Calculations on the Be_B–Be_B center in h-BN (space group P63/mmc) (at the measured lattice, charge -1, spin 1/2, about C2 symmetry, nucleus: Be with 3 N at 1.55 to 1.58 Å, part of the defect, 1.58 Å from the atom with the most spin, mean of 2 alike) with hybrid DFT (HSE06) yield an isotropic ⁹Be hyperfine coupling a of 3.67 MHz, an axial ⁹Be hyperfine coupling b (A∥ = a + 2b) of -2.09 MHz, a quadrupole coupling eQVzz/h of ⁹Be of 2.36 MHz, a field-gradient asymmetry η of 0.46, a net spin on the atom (in its Voronoi cell) of 0.018 electrons and a net s spin on the atom (in its PAW sphere) of -0.003 electrons.
Calculations on the reaction Ir(cod)(Cp)* + O* → Ir(cyclo[CCHCHCHCH])(cod)* + OH* on Ir(211) (cod: 1,5-cyclooctadiene) with rev-vdW-DF2 (remark: the barrier may be far too high, as the path may not begin at the reactant's lowest pose) yield a magnitude of the transition state's imaginary frequency (rigid slab) of 1369 cm-1.
Calculations on gaseous GeH3(vinyl) (name: vinylgermane) with binary-encounter-Bethe (BEB) theory on G0W0 levels//ωB97X-D3(BJ) (remark: not checked against measurements) yield an electron-impact ionization rate coefficient (Maxwellian electrons, kT = 2 eV) of 2.3e-16 m³/s, an electron-impact ionization rate coefficient (Maxwellian electrons, kT = 3 eV) of 2.1e-15 m³/s, an electron-impact ionization rate coefficient (Maxwellian electrons, kT = 5 eV) of 1.4e-14 m³/s and an electron-impact ionization rate coefficient (Maxwellian electrons, kT = 10 eV) of 7.4e-14 m³/s.
Calculations on La/Sc co-substituted Sr4Ti3O10 (Ruddlesden-Popper phase, 1 La replacing Sr and 1 Sc replacing Ti in 2 f.u.) (lowest-energy arrangement found, stress-free, in P1, axes from the undistorted RP structure with a ≤ b) with DFT (LDA) (remark: not checked against measurements; the Ruddlesden-Popper cell can't hold tilts that may lower it) yield a lattice constant a of 3.866 Å, a lattice constant b of 3.873 Å, a lattice constant c of 27.939 Å, a volume per formula unit of 209.16 Å³, a mean bond angle at the anions that join octahedra of 168.2 degrees and a largest deviation of a cell angle from 90° of 0.3 degrees.